Computed values

Mg3FeB8 (space group Cmmm) by DFT-PBE => ΔHf -0.11 eV per atom
GdCu3Ga7 (space group No. 167) by PBE+U => ΔHf -0.26 eV per atom
HfZrSnSe6, sheet by MACE-MPA-0 (machine-learned potential) => ΔHf -0.97 eV per atom
WSO6 (space group No. 123) by DFT-PBEsol => ΔHf -1.03 eV per atom
Zr2Mn12GaSn11 (space group P-6m2) by DFT-PBE => ΔHf -0.10 eV per atom
ordered GaTe0.25Se0.25S0.5 (space group No. 156) by PBE+D3 => ΔHf -0.59 eV per atom
TaCrCN (space group No. 160) by DFT-PBEsol => ΔHf -0.63 eV per atom
ordered Ga0.75Al0.25Sb (space group No. 160) by SCAN (remark: doubtful: it includes the strain energy of another functional's geometry) => ΔHf -0.17 eV per atom